crystal; symmetry; theory; remark; highest Γ-point phonon frequency [cm^-1]
LiGaS2; I-42d; SevenNet-0 (machine-learned potential); without LO-TO splitting; 325